With r2SCAN, we obtain for LiPbTb3Te3 (space group Pm-3m, #221) (temperature: 300, doping: 20) (remark: 4f levels left out) an n-type Fermi surface complexity factor N_v*K* at 10²⁰ cm⁻³ and 300 K of 3.5 and a N_v*K* for holes (p = 10²⁰ cm⁻³, T = 300 K) of 3.1.

With scattering in proportion to the density of states in r²SCAN with spin-orbit coupling, we obtain for Zr2BrCl (space group R3m, #160) (temperature: 900) an undoped Seebeck coefficient at 900 K (scattering rate proportional to the DOS) of 73 μV K⁻¹.

With r2SCAN, we obtain for Y3In (space group Pm-3m) a volumetric mass density of 5.46 g/cm^3, an energy relative to competing phases of 30 meV per atom, an E_coh of 4.03 eV/atom and a DOS at the Fermi level of 0.69 per eV per atom.

Calculations on SrCeV2O8 (space group I-4m2) with r2SCAN yield a cell volume per atom of 14.4 A^3/atom.